Relaxed structures from a DFT study of these cases:
- tris(acetylacetonato)ruthenium adsorbed on amorphous HfO2 with 6.7 OH per nm²
- the reaction O-H* + Ru(acac)3 → O-Ru(acac)2* + Hacac (Ru(acac)3 = tris(acetylacetonato)ruthenium) on amorphous HfO2 with 6.7 OH per nm²
- the reaction Ru(acac)3 → Ru(acac)2* + acac* (Ru(acac)3 = tris(acetylacetonato)ruthenium) on amorphous HfO2 with 6.7 OH per nm²

They can include metastable forms and reference structures, such as a clean host or a free molecule. Learned potentials proposed many of the starting structures, and made any amorphous part.

A slab (C15H49Hf56O132Ru, net moment 1 μB), relaxed in r2SCAN+rVV10 with the first 98 atoms held:
253
Lattice="15.2472 0 0 -0.319 15.6743 0 0 0 35" pbc="T T F"
H 7.604 2.005 6
H -0.179 9.842 6
O 8.225 2.324 6.655
O 0.442 10.161 6.655
H 1.45 0.731 7.021
H 4.524 0.804 7.006
H 8.914 8.568 7.021
H 11.988 8.641 7.006
O 8.821 7.727 7.479
O 1.038 15.564 7.479
O 3.826 1.022 7.627
O 11.291 8.86 7.627
H 10.919 1.131 7.691
H 3.136 8.968 7.691
O 7.547 5.319 7.87
O -0.236 13.156 7.87
O 5.129 7.232 8.066
O 12.593 15.069 8.066
Hf 7.816 3.453 8.209
H 10.625 4.383 8.22
Hf 0.032 11.29 8.209
H 2.842 12.22 8.22
O 5.897 3.012 8.3
O 10.089 3.586 8.312
O 13.361 10.85 8.3
O 2.306 11.423 8.312
O 10.721 0.922 8.61
Hf 7.031 7.106 8.558
O 2.938 8.759 8.61
Hf 14.495 14.944 8.558
O 2.511 3.734 8.75
O 9.975 11.571 8.75
O 11.856 6.194 8.916
Hf 10.344 7.409 8.914
O 4.073 14.031 8.916
Hf 2.561 15.247 8.914
Hf 4.123 2.649 8.981
H 1.353 7.215 8.958
Hf 11.587 10.486 8.981
H 8.817 15.052 8.958
O 14.827 1.235 9.287
O 7.044 9.072 9.287
O 0.89 6.638 9.578
O 8.354 14.475 9.578
O 14.596 4.25 9.751
Hf 4.214 7.455 9.782
O 6.813 12.088 9.751
Hf 11.678 15.292 9.782
O 8.764 6.704 9.932
O 0.981 14.541 9.932
Hf 10.463 2.474 10.042
Hf 2.68 10.312 10.042
O 3.262 1.059 10.13
O 8.433 2.797 10.117
Hf 1.417 4.688 10.109
O 10.726 8.896 10.13
O 0.65 10.634 10.117
Hf 8.881 12.526 10.109
Hf 13.088 5.505 10.356
O 3.423 5.713 10.39
O 6.07 6.754 10.431
Hf 5.305 13.342 10.356
O 10.887 13.55 10.39
O 13.534 14.591 10.431
O 11.571 4.074 10.567
O 3.788 11.911 10.567
O 12.37 1.489 10.836
Hf 14.381 2.308 10.78
O 4.586 9.326 10.836
Hf 6.598 10.145 10.78
O 4.514 3.097 10.872
O 11.978 10.934 10.872
O 10.217 0.44 10.973
O 13.995 7.212 10.951
O 2.434 8.277 10.973
O 6.212 15.049 10.951
O 1.076 2.909 11.216
O 8.54 10.746 11.216
O 6.831 4.718 11.661
Hf 7.788 6.702 11.7
Hf 0.68 7.495 11.69
O 14.295 12.555 11.661
Hf 0.005 14.54 11.7
Hf 8.144 15.332 11.69
Hf 4.758 4.939 11.828
Hf 12.222 12.776 11.828
Hf 2.804 2.056 11.92
Hf 10.268 9.893 11.92
O 0.854 5.526 11.956
O 8.318 13.363 11.956
O 11.955 6.266 12.061
O 4.172 14.104 12.061
O 10.081 2.694 12.168
Hf 8.046 3.218 12.179
O 13.575 4.257 12.203
O 2.298 10.531 12.168
Hf 0.263 11.055 12.179
O 5.792 12.094 12.203
O 1.736 0.347 12.334
O 14.596 0.887 12.265
O 7.284 1.346 12.329
O 9.197 8.184 12.335
O 6.808 8.721 12.264
O 14.743 9.185 12.327
O 3.048 4.081 12.595
Hf 11.319 4.383 12.634
O 9.187 5.19 12.554
O 10.509 11.919 12.589
Hf 3.533 12.227 12.632
O 1.408 13.023 12.552
Hf 3.591 8.729 12.743
Hf 11.356 0.874 12.765
O 4.584 6.865 12.793
Hf 13.145 7.802 12.765
O 12.062 14.703 12.775
Hf 5.36 15.644 12.761
O 4.198 1.227 13.148
O 11.679 9.075 13.154
O 9.649 0.026 13.517
O 12.129 2.62 13.493
O 1.848 7.915 13.469
O 4.348 10.461 13.495
Hf 14.955 4.734 13.607
O 14.552 6.738 13.604
Hf 7.181 12.575 13.623
O 6.758 14.574 13.606
O 7.34 6.656 13.732
O 14.818 14.497 13.727
O 5.149 4.57 13.917
O 12.623 12.407 13.905
Hf 0.569 0.933 13.986
Hf 8.035 8.769 13.988
O 2.181 2.28 14.227
O 7.879 3.571 14.242
O 9.645 10.111 14.223
O 0.11 11.402 14.244
O 14.937 2.771 14.253
O 7.138 10.599 14.254
O 10.695 4.806 14.525
O 2.919 12.65 14.53
Hf 3.078 4.221 14.579
Hf 10.527 12.072 14.569
Hf 12.941 14.532 14.73
O 11.858 0.533 14.827
O 1.388 5.279 14.805
Hf 8.744 5.509 14.752
Hf 5.468 6.69 14.75
O 4.033 8.376 14.835
O 8.829 13.077 14.818
Hf 0.955 13.34 14.752
H 15.004 7.156 14.923
H 7.26 15.049 14.867
O 5.919 1.386 14.955
O 13.411 9.226 15.002
Hf 3.644 1.024 15.142
Hf 13.14 2.316 15.139
O 13.424 4.513 15.073
O 9.44 7.584 15.066
Hf 5.349 10.15 15.143
O 5.634 12.331 15.112
O 1.662 15.421 15.067
Hf 11.132 8.86 15.151
O 12.241 7.086 15.313
O 4.46 14.925 15.306
O 14.27 0.582 15.4
Hf 6.186 3.422 15.363
Hf 2.192 7.292 15.375
O 6.467 8.415 15.403
Hf 13.648 11.262 15.353
Hf 9.681 15.19 15.518
O 3.734 5.947 15.627
O 11.216 13.797 15.597
O 4.105 3.029 15.81
O 0.126 7.408 15.845
O 11.575 10.866 15.787
O 7.59 15.313 15.805
O 6.808 5.357 15.873
O 14.282 13.198 15.857
Hf 11.881 5.252 16.085
Hf 4.092 13.098 16.097
Hf 6.222 0.321 16.707
O 10.158 1.18 16.684
O 11.992 3.12 16.679
O 9.773 5.33 16.705
O 4.2 10.94 16.714
O 1.98 13.138 16.708
H 11.219 2.493 16.819
Hf 13.716 8.157 16.788
O 2.317 8.52 16.957
H 3.471 10.349 16.987
O 6.619 2.398 17.14
O 4.184 0.895 17.236
O 11.656 8.719 17.245
O 14.095 10.293 17.167
H 9.409 5.839 17.433
H 1.535 8.589 17.525
H 1.578 13.591 17.453
H 9.733 1.134 17.55
H 4.169 1.807 17.555
O 12.999 6.235 17.613
H 11.615 9.615 17.601
O 5.164 14.108 17.612
H 9.777 11.904 17.714
H 11.464 12.392 17.707
O 9.393 14.39 17.688
H 7.1 2.653 17.952
H 14.602 10.464 17.964
H 7.928 15.242 18.225
C 10.547 12.408 18.299
O 7.478 0.153 18.407
H 7.368 5.004 18.352
H 13.296 5.951 18.477
O 14.843 8.255 18.48
C 10.144 13.831 18.544
H 5.471 13.935 18.508
H -0.09 7.478 18.946
H 10.727 11.87 19.23
C 7.403 5.177 19.427
H 3.352 0.274 19.462
O 7.745 2.84 19.487
O 9.76 0.801 19.713
H 6.466 5.646 19.734
H 8.202 5.887 19.658
C 10.625 14.431 19.729
Ru 7.789 0.96 20.218
C 7.611 3.9 20.186
H 11.289 13.82 20.326
C 10.232 15.639 20.29
O 5.808 1.072 20.37
C 3.606 0.295 20.527
C 5.08 0.058 20.654
H 3.356 1.287 20.905
H 7.539 12.175 20.853
O 7.589 14.762 20.894
C 5.227 14.457 21.005
H 2.704 15.214 21.049
C 6.561 14.045 21.134
H 4.471 13.716 21.224
H 11.418 1.349 21.648
C 7.67 3.933 21.586
C 6.871 12.645 21.578
C 11.022 0.332 21.665
H 5.975 12.04 21.695
H 7.568 4.905 22.048
H 11.457 15.32 22.046
O 8.043 1.627 22.078
H 10.158 0.337 22.335
C 7.899 2.851 22.435
H 7.407 12.68 22.529
C 8.022 3.073 23.913
H 9.012 2.755 24.244
H 7.869 4.114 24.188
H 7.295 2.447 24.434

A slab (C15H49Hf56O132Ru, net moment 1 μB), relaxed in r2SCAN+rVV10 with the first 98 atoms held:
253
Lattice="15.2472 0 0 -0.319 15.6743 0 0 0 35" pbc="T T F"
H 7.604 2.005 6
H -0.179 9.842 6
O 8.225 2.324 6.655
O 0.442 10.161 6.655
H 1.45 0.731 7.021
H 4.524 0.804 7.006
H 8.914 8.568 7.021
H 11.988 8.641 7.006
O 8.821 7.727 7.479
O 1.038 15.564 7.479
O 3.826 1.022 7.627
O 11.291 8.86 7.627
H 10.919 1.131 7.691
H 3.136 8.968 7.691
O 7.547 5.319 7.87
O -0.236 13.156 7.87
O 5.129 7.232 8.066
O 12.593 15.069 8.066
Hf 7.816 3.453 8.209
H 10.625 4.383 8.22
Hf 0.032 11.29 8.209
H 2.842 12.22 8.22
O 5.897 3.012 8.3
O 10.089 3.586 8.312
O 13.361 10.85 8.3
O 2.306 11.423 8.312
O 10.721 0.922 8.61
Hf 7.031 7.106 8.558
O 2.938 8.759 8.61
Hf 14.495 14.944 8.558
O 2.511 3.734 8.75
O 9.975 11.571 8.75
O 11.856 6.194 8.916
Hf 10.344 7.409 8.914
O 4.073 14.031 8.916
Hf 2.561 15.247 8.914
Hf 4.123 2.649 8.981
H 1.353 7.215 8.958
Hf 11.587 10.486 8.981
H 8.817 15.052 8.958
O 14.827 1.235 9.287
O 7.044 9.072 9.287
O 0.89 6.638 9.578
O 8.354 14.475 9.578
O 14.596 4.25 9.751
Hf 4.214 7.455 9.782
O 6.813 12.088 9.751
Hf 11.678 15.292 9.782
O 8.764 6.704 9.932
O 0.981 14.541 9.932
Hf 10.463 2.474 10.042
Hf 2.68 10.312 10.042
O 3.262 1.059 10.13
O 8.433 2.797 10.117
Hf 1.417 4.688 10.109
O 10.726 8.896 10.13
O 0.65 10.634 10.117
Hf 8.881 12.526 10.109
Hf 13.088 5.505 10.356
O 3.423 5.713 10.39
O 6.07 6.754 10.431
Hf 5.305 13.342 10.356
O 10.887 13.55 10.39
O 13.534 14.591 10.431
O 11.571 4.074 10.567
O 3.788 11.911 10.567
O 12.37 1.489 10.836
Hf 14.381 2.308 10.78
O 4.586 9.326 10.836
Hf 6.598 10.145 10.78
O 4.514 3.097 10.872
O 11.978 10.934 10.872
O 10.217 0.44 10.973
O 13.995 7.212 10.951
O 2.434 8.277 10.973
O 6.212 15.049 10.951
O 1.076 2.909 11.216
O 8.54 10.746 11.216
O 6.831 4.718 11.661
Hf 7.788 6.702 11.7
Hf 0.68 7.495 11.69
O 14.295 12.555 11.661
Hf 0.005 14.54 11.7
Hf 8.144 15.332 11.69
Hf 4.758 4.939 11.828
Hf 12.222 12.776 11.828
Hf 2.804 2.056 11.92
Hf 10.268 9.893 11.92
O 0.854 5.526 11.956
O 8.318 13.363 11.956
O 11.955 6.266 12.061
O 4.172 14.104 12.061
O 10.081 2.694 12.168
Hf 8.046 3.218 12.179
O 13.575 4.257 12.203
O 2.298 10.531 12.168
Hf 0.263 11.055 12.179
O 5.792 12.094 12.203
O 1.738 0.348 12.338
O 14.596 0.89 12.265
O 7.279 1.347 12.332
O 9.201 8.186 12.339
O 6.813 8.726 12.262
O 14.741 9.183 12.329
O 9.191 5.189 12.549
O 1.401 13.021 12.542
O 3.049 4.08 12.597
Hf 11.306 4.392 12.634
O 10.514 11.913 12.593
Hf 3.534 12.224 12.634
Hf 11.376 0.89 12.742
O 4.583 6.866 12.792
Hf 13.143 7.806 12.763
Hf 3.59 8.731 12.752
O 12.049 14.699 12.793
Hf 5.356 15.634 12.777
O 4.223 1.255 13.16
O 11.675 9.076 13.161
O 9.632 0.085 13.466
O 12.133 2.626 13.491
O 1.843 7.914 13.468
O 4.355 10.46 13.511
Hf 14.952 4.729 13.608
O 14.536 6.727 13.606
Hf 7.171 12.565 13.609
O 6.763 14.563 13.609
O 7.343 6.657 13.726
O 14.808 14.498 13.728
O 5.151 4.564 13.921
O 12.617 12.399 13.916
Hf 0.576 0.931 13.994
Hf 8.035 8.769 13.989
O 2.186 2.275 14.233
O 7.883 3.577 14.246
O 9.649 10.115 14.242
O 0.103 11.404 14.244
O 14.931 2.767 14.261
O 7.148 10.602 14.273
O 10.693 4.805 14.531
O 2.932 12.689 14.504
Hf 3.083 4.205 14.583
Hf 10.552 12.053 14.576
Hf 5.465 6.682 14.749
Hf 0.966 13.345 14.743
O 11.819 0.542 14.833
O 1.389 5.269 14.8
Hf 8.734 5.51 14.759
O 4.023 8.371 14.849
O 8.864 13.126 14.765
Hf 12.942 14.521 14.756
H 14.989 7.148 14.92
H 7.23 14.981 14.921
O 5.958 1.397 15.018
O 13.403 9.226 15.013
Hf 13.132 2.312 15.142
O 13.412 4.494 15.095
O 9.438 7.589 15.077
O 5.647 12.326 15.127
O 1.657 15.425 15.073
Hf 3.676 1.015 15.16
Hf 11.138 8.863 15.166
Hf 5.348 10.152 15.174
O 12.239 7.082 15.32
O 4.449 14.926 15.259
O 14.251 0.58 15.398
Hf 6.189 3.419 15.382
Hf 2.184 7.273 15.372
O 6.464 8.406 15.386
Hf 13.656 11.26 15.377
Hf 9.671 15.135 15.372
O 3.732 5.937 15.629
O 11.202 13.78 15.625
O 4.113 3.023 15.827
O 0.116 7.396 15.84
O 11.578 10.868 15.823
O 7.608 15.234 15.839
O 6.814 5.377 15.866
O 14.274 13.205 15.86
Hf 11.875 5.266 16.089
Hf 4.098 13.12 16.098
O 11.993 3.102 16.713
O 9.767 5.309 16.71
O 4.128 10.972 16.663
O 1.973 13.103 16.668
Hf 6.289 0.317 16.806
Hf 13.724 8.151 16.802
H 8.747 10.896 16.878
H 8.1 12.547 16.903
O 10.111 0.674 16.96
H 11.269 2.511 16.999
O 2.296 8.46 16.983
H 3.389 10.427 16.984
O 4.211 0.839 17.249
O 6.682 2.456 17.176
O 14.14 10.277 17.166
O 11.663 8.707 17.254
H 9.383 5.774 17.458
C 8.382 11.695 17.524
H 1.556 13.438 17.465
H 9.349 0.709 17.56
H 4.149 1.721 17.635
O 13 6.228 17.62
H 1.521 8.524 17.562
H 11.608 9.594 17.631
O 5.295 14.084 17.551
H 7.315 9.253 17.654
H 7.16 2.638 17.988
H 5.905 7.482 18.033
H 14.622 10.447 17.979
H 4.223 8.086 18.06
H 9.185 12.021 18.192
H 5.817 13.562 18.185
C 6.762 9.938 18.284
C 7.21 11.26 18.337
O 7.413 0.405 18.492
H 13.302 5.937 18.482
O 14.849 8.237 18.488
C 5.168 8.033 18.616
H 2.373 14.944 18.722
C 5.624 9.422 18.929
H -0.121 7.479 19.004
O 6.661 12.194 19.026
H 7.25 15.283 19.008
H 4.953 7.504 19.546
H 1.506 13.572 19.483
C 2.178 14.412 19.66
O 4.892 10.059 19.762
O 3.86 12.77 19.8
C 3.482 13.911 20.209
H 1.702 15.115 20.342
Ru 5.46 11.789 20.595
C 4.203 14.765 21.062
H 4.077 0.054 21.266
O 7.039 10.835 21.345
O 6.148 13.453 21.459
H 7.299 0.356 21.648
C 5.474 14.54 21.574
H 8.581 8.84 22
O 4.268 11.414 22.138
C 6.195 15.636 22.298
C 6.992 10.185 22.443
H 5.848 0.779 22.569
C 8.278 9.504 22.811
H 9.064 10.254 22.919
C 4.625 10.672 23.117
H 6.678 15.234 23.189
C 5.879 10.076 23.286
H 8.194 8.935 23.734
H 2.683 10.008 23.674
C 3.555 10.463 24.148
H 6.01 9.48 24.179
H 3.236 11.43 24.54
H 3.889 9.833 24.969

A slab (C15H49Hf56O132Ru, net moment 1 μB), relaxed in r2SCAN+rVV10 with the first 98 atoms held:
253
Lattice="15.2472 0 0 -0.319 15.6743 0 0 0 35" pbc="T T F"
H 7.604 2.005 6
H -0.179 9.842 6
O 8.225 2.324 6.655
O 0.442 10.161 6.655
H 1.45 0.731 7.021
H 4.524 0.804 7.006
H 8.914 8.568 7.021
H 11.988 8.641 7.006
O 8.821 7.727 7.479
O 1.038 15.564 7.479
O 3.826 1.022 7.627
O 11.291 8.86 7.627
H 10.919 1.131 7.691
H 3.136 8.968 7.691
O 7.547 5.319 7.87
O -0.236 13.156 7.87
O 5.129 7.232 8.066
O 12.593 15.069 8.066
Hf 7.816 3.453 8.209
H 10.625 4.383 8.22
Hf 0.032 11.29 8.209
H 2.842 12.22 8.22
O 5.897 3.012 8.3
O 10.089 3.586 8.312
O 13.361 10.85 8.3
O 2.306 11.423 8.312
O 10.721 0.922 8.61
Hf 7.031 7.106 8.558
O 2.938 8.759 8.61
Hf 14.495 14.944 8.558
O 2.511 3.734 8.75
O 9.975 11.571 8.75
O 11.856 6.194 8.916
Hf 10.344 7.409 8.914
O 4.073 14.031 8.916
Hf 2.561 15.247 8.914
Hf 4.123 2.649 8.981
H 1.353 7.215 8.958
Hf 11.587 10.486 8.981
H 8.817 15.052 8.958
O 14.827 1.235 9.287
O 7.044 9.072 9.287
O 0.89 6.638 9.578
O 8.354 14.475 9.578
O 14.596 4.25 9.751
Hf 4.214 7.455 9.782
O 6.813 12.088 9.751
Hf 11.678 15.292 9.782
O 8.764 6.704 9.932
O 0.981 14.541 9.932
Hf 10.463 2.474 10.042
Hf 2.68 10.312 10.042
O 3.262 1.059 10.13
O 8.433 2.797 10.117
Hf 1.417 4.688 10.109
O 10.726 8.896 10.13
O 0.65 10.634 10.117
Hf 8.881 12.526 10.109
Hf 13.088 5.505 10.356
O 3.423 5.713 10.39
O 6.07 6.754 10.431
Hf 5.305 13.342 10.356
O 10.887 13.55 10.39
O 13.534 14.591 10.431
O 11.571 4.074 10.567
O 3.788 11.911 10.567
O 12.37 1.489 10.836
Hf 14.381 2.308 10.78
O 4.586 9.326 10.836
Hf 6.598 10.145 10.78
O 4.514 3.097 10.872
O 11.978 10.934 10.872
O 10.217 0.44 10.973
O 13.995 7.212 10.951
O 2.434 8.277 10.973
O 6.212 15.049 10.951
O 1.076 2.909 11.216
O 8.54 10.746 11.216
O 6.831 4.718 11.661
Hf 7.788 6.702 11.7
Hf 0.68 7.495 11.69
O 14.295 12.555 11.661
Hf 0.005 14.54 11.7
Hf 8.144 15.332 11.69
Hf 4.758 4.939 11.828
Hf 12.222 12.776 11.828
Hf 2.804 2.056 11.92
Hf 10.268 9.893 11.92
O 0.854 5.526 11.956
O 8.318 13.363 11.956
O 11.955 6.266 12.061
O 4.172 14.104 12.061
O 10.081 2.694 12.168
Hf 8.046 3.218 12.179
O 13.575 4.257 12.203
O 2.298 10.531 12.168
Hf 0.263 11.055 12.179
O 5.792 12.094 12.203
O 1.741 0.348 12.337
O 14.601 0.879 12.255
O 7.278 1.346 12.328
O 9.203 8.186 12.337
O 6.813 8.725 12.266
O 14.745 9.183 12.331
O 3.052 4.076 12.603
Hf 11.31 4.389 12.636
O 9.194 5.189 12.553
O 10.512 11.916 12.596
Hf 3.523 12.231 12.634
O 1.408 13.024 12.55
Hf 11.372 0.888 12.746
Hf 3.595 8.731 12.741
O 4.591 6.867 12.78
Hf 13.142 7.8 12.77
O 12.05 14.702 12.791
Hf 5.362 15.644 12.765
O 4.211 1.237 13.163
O 11.689 9.089 13.164
O 9.626 0.074 13.47
O 12.136 2.621 13.486
O 1.854 7.905 13.466
O 4.35 10.466 13.49
Hf 14.96 4.73 13.592
O 14.548 6.73 13.602
Hf 7.168 12.568 13.613
O 6.751 14.565 13.616
O 7.352 6.66 13.728
O 14.809 14.496 13.728
O 5.156 4.572 13.918
O 12.613 12.403 13.92
Hf 0.577 0.929 13.988
Hf 8.044 8.766 13.995
O 2.184 2.274 14.246
O 14.926 2.762 14.225
O 7.887 3.564 14.241
O 9.653 10.108 14.237
O 0.099 11.41 14.245
O 7.149 10.601 14.259
O 10.704 4.791 14.535
O 2.914 12.645 14.532
Hf 3.085 4.218 14.591
Hf 10.544 12.047 14.582
Hf 5.471 6.689 14.738
O 11.814 0.54 14.835
O 1.385 5.271 14.785
Hf 8.75 5.507 14.755
O 4.048 8.376 14.821
O 8.851 13.108 14.802
Hf 0.953 13.347 14.76
Hf 12.935 14.524 14.752
H 14.998 7.127 14.926
H 7.212 14.983 14.946
O 5.943 1.382 15.015
O 13.425 9.227 15.031
Hf 13.138 2.316 15.136
O 13.422 4.495 15.083
O 9.449 7.582 15.071
Hf 5.35 10.145 15.14
O 5.634 12.327 15.106
O 1.66 15.419 15.072
Hf 3.673 1.025 15.171
Hf 11.149 8.857 15.167
O 12.243 7.081 15.281
O 4.456 14.918 15.338
O 14.252 0.583 15.391
Hf 6.189 3.417 15.374
Hf 2.191 7.295 15.369
O 6.475 8.413 15.405
Hf 13.65 11.26 15.378
Hf 9.655 15.125 15.378
O 3.737 5.958 15.609
O 11.197 13.781 15.622
O 4.122 3.025 15.81
O 6.829 5.362 15.848
O 0.129 7.377 15.844
O 11.574 10.859 15.823
O 14.279 13.211 15.86
O 7.585 15.234 15.863
Hf 11.9 5.285 16.087
Hf 4.09 13.097 16.095
H 0.406 3.953 16.424
O 12.01 3.112 16.715
O 9.791 5.327 16.712
O 4.188 10.921 16.702
O 1.981 13.139 16.713
Hf 6.249 0.315 16.811
Hf 13.764 8.161 16.825
O 2.275 8.66 16.836
H 3.44 10.321 16.914
O 10.102 0.676 16.957
H 11.278 2.531 16.998
O 6.68 2.441 17.161
H 1.164 2.54 17.162
O 14.101 10.314 17.189
O 4.194 0.88 17.262
C 0.41 3.32 17.31
O 11.687 8.67 17.252
H 1.493 8.698 17.41
H 9.331 0.748 17.537
H 14.688 2.839 17.453
H 9.42 5.813 17.454
H 1.592 13.607 17.457
O 13.086 6.214 17.597
O 5.209 14.058 17.632
H 4.114 1.754 17.668
H 11.617 9.543 17.655
H 6.791 6.243 17.796
H 7.117 2.652 17.989
H 14.601 10.495 17.988
H 13.598 5.818 18.31
O 1.874 4.791 18.392
O 14.947 8.286 18.448
O 7.336 0.409 18.526
C 0.793 4.132 18.507
H 7.026 7.853 18.526
H 5.489 13.792 18.508
C 6.622 6.855 18.685
O 4.595 5.726 19.031
C 5.162 6.882 19.017
H 0.191 7.629 18.951
H 7.307 15.317 19.023
H 5.132 8.99 19.181
C 4.534 8.095 19.292
H 3.249 10.412 19.266
H 14.259 3.567 19.516
H 7.149 6.382 19.521
H 1.612 9.716 19.47
C -0.058 4.11 19.627
C 3.182 8.284 19.616
O 2.336 7.35 19.81
C 2.651 9.674 19.798
H 5.541 1.607 20.046
Ru 2.902 5.437 20.034
O 3.441 3.516 20.178
H 3.913 1.094 20.479
C 4.764 1.687 20.814
C 0.209 4.652 20.887
H 2.668 9.913 20.866
C 4.354 3.121 20.978
O 1.31 5.188 21.242
H 13.498 4.116 21.627
O 3.907 6.022 21.648
H 5.168 1.272 21.737
C 4.983 3.91 21.952
C 14.409 4.608 21.959
C 4.728 5.251 22.255
H 14.177 5.627 22.273
H 5.721 3.412 22.566
H 14.809 4.089 22.832
H 5.945 6.807 23.049
C 5.444 5.904 23.402
H 6.17 5.242 23.866
H 4.713 6.218 24.15
